Computed values

Calculations on the (100) surface of SrRh2Sn2 [P4/nmm] (9.0 Å film) with optB88-vdW yield a density of states within about 0.2 eV of the Fermi energy of 0.647 states/eV per atom. Calculations on a neutral V vacancy in VAu [P4/nmm] (32-atom cell, V-rich) with PBEsol yield a formation energy E_f of 1.50 eV. With PET-OMAD-S (machine-learned potential), we obtain for BaPdAlSi2 [I-4m2] an average volume per atom of 19.7 Å3/atom. Calculations on the neutral Er vacancy (V_Er) in half-Heusler ErAuSn (24 atoms per supercell) with PBEsol yield a density of states within about 0.4 eV of the Fermi energy of 1.899 states/eV per atom, a spin polarisation near the Fermi level of -72.29 %, a total magnetic moment per cell of 18.73 μB and a largest local spin magnetic moment μ_spin of 2.579 μB. With SG4, we obtain for Cs7NaTe8 [Cm] an E_form of -0.77 eV/atom. With HSE06, we obtain for the (010) surface of IrPtGe2 [P21/m] (5.5 Å film) (remark: doubtful: it includes the strain energy of another functional's geometry) a surface formation energy of 1.69 J m-2. Calculations on V5Si [Cmmm] with PBEsol yield a density of states within about 0.2 eV of the Fermi energy of 0.957 states/eV per atom, a Hill-averaged shear modulus G_H of 62.65 GPa, an aggregate Young's modulus Y (VRH) of 170.5 GPa, a Poisson's ratio (Hill) of 0.360, a longitudinal wave speed c_L in a polycrystal of 6.841 km s⁻¹ and a transverse acoustic velocity v_T in polycrystalline form of 3.196 km s⁻¹. With HSE06, we obtain for the (100) surface of ScRh2Si [I4/mmm] (4.1 Å film) a density of states within about 0.2 eV of the Fermi energy of 0.388 states/eV per atom. Calculations on the (100) face of SrSnS2 [Pmn21] (film thickness 10.4 Å) with r²SCAN yield a calculated bandgap energy of 0.71 eV. Calculations on Bi replacing Te (Bi_Te) (site 3 of 3) in Pb2SeTe [Pm] (substitution level 1/6) with r²SCAN yield a substitutional energy of 1.60 eV. With r²SCAN, we obtain for LiRuBi2O6 [R3] (remark: not the ground state) a largest local spin magnetic moment μ_spin of 1.969 μB. With PBEsol+DMFT, we obtain for ZrTiTe4 [P2/m] a maximum dynamically screened moment of a d shell in the paramagnetic state of 0.128 μB and a largest instantaneous d-shell magnetic moment of 1.533 μB. Calculations on the (10-10) face of Al3PAs2 [P63mc] (film thickness 6.9 Å) with MACE-MPA-0 (machine-learned potential) yield a surface formation energy of 0.62 J m-2. With PBEsol, we obtain for AlGa4P2As3 [Cm] an E_form of -0.38 eV/atom. Calculations on SiC [P42/mnm] with N12 yield an elastic stiffness constant C33 of 542.9 GPa, an elastic stiffness constant C44 of 156.2 GPa, a Poisson's ratio (Hill) of 0.216, an empirical-model Hv of 23.11 GPa, a longitudinal wave speed c_L in a polycrystal of 11.52 km s⁻¹ and a transverse acoustic velocity v_T in polycrystalline form of 6.932 km s⁻¹. Experimentally, SiC (6H, P63mc) has a Poisson's ratio of 0.17. Experimentally, SiC (phase not stated) has a Vickers hardness of 2600 kgf/mm², a longitudinal speed of sound of 11800 m/s, or 11.8 km/s (ceramic, 1.8% porosity) and a transverse speed of sound of 7220 m/s (ceramic, sintered plate, average of nine points, ultrasonic pulse-echo). Calculations on P substituting for S in AlSCl [C2/m] (1 in 12) with HSE06+D3(BJ) yield a calculated width of the largest electronic gap close to E_F of 2.453 eV, a calculated electronic gap between occupied and empty levels of 1.958 eV, a total magnetic moment per cell of 1 μB and a largest local spin magnetic moment μ_spin of 0.350 μB. Calculations on the (100) face of La3Ir [Pnma] (film thickness 11.0 Å) with r²SCAN yield an E_vac − E_F of 2.89 eV. With r²SCAN+rVV10, we obtain for Zn replacing Bi (Zn_Bi) in YBiO3 [C2/c] (substitution level 1/8) a total magnetic moment per cell of 1 μB and a largest local spin magnetic moment μ_spin of 0.302 μB. With HSE06, we obtain for the (11-20) face of SrIrZn2 [R-3m] (film thickness 10.7 Å) a calculated bandgap energy of 0.00 eV. Calculations on the (110) surface of MgAg2TeSe4 [Imma] (11.1 Å film) with v2-sregTM yield an E_vac − E_F of 5.01 eV. With PET-OMAD-S (machine-learned potential), we obtain for Zr2Ti4NbN7 [R-3m] a Hill-averaged shear modulus G_H of 144.1 GPa, an aggregate Young's modulus Y (VRH) of 364.5 GPa, an elastic stiffness constant C11 of 434.9 GPa, an elastic stiffness constant C12 of 136.5 GPa, an elastic stiffness constant C13 of 196.8 GPa and an elastic stiffness constant C33 of 390.2 GPa. Calculations on the (11-20) face of TiZnGa [P-6m2] (film thickness 16.7 Å) with r²SCAN yield a mean nearest-neighbour (NN) spacing of 2.561 Å, a slab thickness d between the centres of the outermost atoms of 15.16 Å and a smallest interatomic separation of 2.399 Å. With HSE06, we obtain for the (0001) face of Sr3As2 [P-3m1] (film thickness 20.2 Å) a calculated smallest valence-to-conduction band gap at the same k-point of 1.676 eV. Calculations on the (110) face of HfTiTaPd [P4mm] (film thickness 6.8 Å) with LDA yield an E_vac − E_F of 3.97 eV.